Simulation summary

amorphous In-Ga-Zn oxide (In:Ga:Zn = 1:4:1), O atom (neighbours Ga at 1.83 Å (which has 4 O), Ga at 1.83 Å (4 O), Zn at 1.90 Å (4 O)), defect-free, quenched sample 1, 1 eV broadening, energy scale calibrated to ZnO's measured peak
functional: r2SCAN with half a core hole
remark: not checked against measurements; a learned potential made the glass
O K-edge absorption cross section at the 1st of 3 peaks: 1.44 Mb
X-ray absorption cross-section σ at the 2nd of 3 O K-edge peaks: 1.44 Mb
O K-edge XANES intensity at the top of peak 3 of 3 (as a cross section): 0.44 Mb

amorphous indium-gallium oxide (1:2 In:Ga), O atom (neighbours Ga at 1.81 Å (which has 4 O), Ga at 1.87 Å (6 O), Ga at 1.93 Å (5 O)), defect-free, quenched sample 2, 1 eV broadening, energy scale calibrated to ZnO's measured peak
functional: LAK with a full core hole on r2SCAN geometries
remark: not checked against measurements; a learned potential made the glass
O K-edge absorption cross section at the 1st of 2 peaks: 1.10 Mb
X-ray absorption cross-section σ at the 2nd of 2 O K-edge peaks: 0.53 Mb

amorphous Ga-Zn oxide (Ga:Zn = 1:1), O atom (neighbours Zn at 1.84 Å (which has 4 O), Zn at 1.85 Å (4 O), Zn at 1.94 Å (4 O)), defect-free, quenched sample 1, 1 eV broadening, energy scale calibrated to ZnO's measured peak
functional: r2SCAN with a full core hole
remark: not checked against measurements; a learned potential made the glass
O K-edge absorption cross section at the 1st of 4 peaks: 0.91 Mb
X-ray absorption cross-section σ at the 2nd of 4 O K-edge peaks: 0.84 Mb
O K-edge XANES intensity at the top of peak 3 of 4 (as a cross section): 0.39 Mb
O K-edge XAS intensity at the top of peak 4 of 4 (as a cross section): 0.41 Mb

amorphous indium-zinc oxide (1:2 In:Zn), O atom (neighbours Zn at 1.96 Å (which has 4 O), Zn at 1.99 Å (4 O), In at 2.20 Å (5 O), In at 2.26 Å (6 O)), defect-free, quenched sample 2, 1 eV broadening, energy scale calibrated to ZnO's measured peak
functional: r2SCAN with half a core hole
remark: not checked against measurements; a learned potential made the glass
O K-edge absorption cross section at the 1st of 4 peaks: 0.94 Mb
X-ray absorption cross-section σ at the 2nd of 4 O K-edge peaks: 0.97 Mb
O K-edge XANES intensity at the top of peak 3 of 4 (as a cross section): 0.68 Mb
O K-edge XAS intensity at the top of peak 4 of 4 (as a cross section): 0.49 Mb

amorphous Ga-Zn oxide (Ga:Zn = 1:2), O atom (neighbours Ga at 1.86 Å (which has 4 O), Zn at 1.95 Å (4 O), Ga at 2.12 Å (5 O), Zn at 2.15 Å (4 O)), defect-free, quenched sample 1, 1 eV broadening, energy scale calibrated to ZnO's measured peak
functional: r2SCAN with a full core hole
remark: not checked against measurements; a learned potential made the glass
O K-edge absorption cross section at the 1st of 2 peaks: 1.24 Mb
X-ray absorption cross-section σ at the 2nd of 2 O K-edge peaks: 0.52 Mb

amorphous In-Ga oxide (In:Ga = 3:1), O atom (of a hydroxyl; neighbours In at 2.19 Å (which has 5 O), In at 2.21 Å (6 O); H at 0.972 Å; 0.97 Å from the defect) at interstitial H (charge +1; as a hydroxyl; nearest metals In at 2.4 Å, In at 2.6 Å, Ga at 2.8 Å, In at 2.8 Å and In at 3.0 Å), 1 eV broadening, energy scale calibrated to ZnO's measured peak
functional: r2SCAN with a full core hole
remark: not checked against measurements; a learned potential made the glass; includes a lasting rearrangement of the glass
O K-edge absorption cross section at the 1st of 2 peaks: 1.39 Mb
X-ray absorption cross-section σ at the 2nd of 2 O K-edge peaks: 1.03 Mb

amorphous InGaZnO4 (cooled at 270 K/ps), O atom (neighbours Ga at 1.79 Å (which has 4 O), Zn at 1.95 Å (5 O), Zn at 1.96 Å (4 O)), defect-free, quenched sample 7, 1 eV broadening, energy scale calibrated to ZnO's measured peak
functional: LAK with a full core hole on r2SCAN geometries
remark: not checked against measurements; a learned potential made the glass
O K-edge absorption cross section at the 1st of 2 peaks: 1.02 Mb
X-ray absorption cross-section σ at the 2nd of 2 O K-edge peaks: 0.63 Mb

amorphous In-Ga-Zn-O (In:Ga:Zn = 2:1:1), O atom (of a hydroxyl; neighbours Zn at 2.06 Å (which has 4 O), In at 2.23 Å (5 O), In at 2.42 Å (6 O); H at 0.978 Å; 0.98 Å from the defect) at interstitial H (charge +1; as a hydroxyl; nearest metals Zn at 2.5 Å, In at 2.7 Å, In at 2.8 Å, In at 3.2 Å and In at 3.2 Å), 1 eV broadening, energy scale calibrated to ZnO's measured peak
functional: r2SCAN with a full core hole
remark: not checked against measurements; a learned potential made the glass
O K-edge absorption cross section at the 1st of 2 peaks: 1.47 Mb
X-ray absorption cross-section σ at the 2nd of 2 O K-edge peaks: 0.40 Mb

amorphous indium-zinc oxide (1:5 In:Zn), O atom (neighbours Zn at 1.87 Å (which has 4 O), Zn at 1.89 Å (4 O), Zn at 1.89 Å (4 O)), defect-free, quenched sample 1, rearranged to a lower form, 1 eV broadening, energy scale calibrated to ZnO's measured peak
functional: LAK with a full core hole on r2SCAN geometries
remark: not checked against measurements; a learned potential made the glass
O K-edge absorption cross section at the 1st of 3 peaks: 0.86 Mb
X-ray absorption cross-section σ at the 2nd of 3 O K-edge peaks: 0.72 Mb
O K-edge XANES intensity at the top of peak 3 of 3 (as a cross section): 0.49 Mb

amorphous In-Ga-Zn-O (In:Ga:Zn = 2:3:1), O atom (neighbours Ga at 1.83 Å (which has 4 O), Zn at 1.93 Å (4 O), Zn at 2.02 Å (4 O), Zn at 2.19 Å (5 O)), defect-free, quenched sample 2, 1 eV broadening, energy scale calibrated to ZnO's measured peak
functional: LAK with a full core hole on r2SCAN geometries
remark: not checked against measurements; a learned potential made the glass
O K-edge absorption cross section at the 1st of 2 peaks: 1.39 Mb
X-ray absorption cross-section σ at the 2nd of 2 O K-edge peaks: 0.36 Mb

amorphous In-Ga-Zn-O (In:Ga:Zn = 3:2:1), O atom (neighbours Ga at 1.81 Å (which has 4 O), Zn at 2.05 Å (5 O), In at 2.38 Å (6 O)), defect-free, quenched sample 2, 1 eV broadening, energy scale calibrated to ZnO's measured peak
functional: r2SCAN with a full core hole
remark: not checked against measurements; a learned potential made the glass
O K-edge absorption cross section at the 1st of 2 peaks: 1.12 Mb
X-ray absorption cross-section σ at the 2nd of 2 O K-edge peaks: 0.42 Mb

amorphous In-Zn oxide (In:Zn = 2:1), O atom (of a hydroxyl; neighbours In at 2.19 Å (which has 6 O), In at 2.23 Å (5 O), In at 2.23 Å (5 O); H at 0.986 Å; 0.99 Å from the defect) at interstitial H (charge +1; as a hydroxyl; nearest metals Zn at 2.3 Å, In at 2.6 Å, In at 2.7 Å, In at 2.7 Å and In at 2.8 Å), 1 eV broadening, energy scale calibrated to ZnO's measured peak
functional: LAK with a full core hole on r2SCAN geometries
remark: not checked against measurements; a learned potential made the glass; the structure isn't a minimum in HSE06
O K-edge absorption cross section at the 1st of 4 peaks: 0.75 Mb
X-ray absorption cross-section σ at the 2nd of 4 O K-edge peaks: 1.11 Mb
O K-edge XANES intensity at the top of peak 3 of 4 (as a cross section): 1.09 Mb
O K-edge XAS intensity at the top of peak 4 of 4 (as a cross section): 0.41 Mb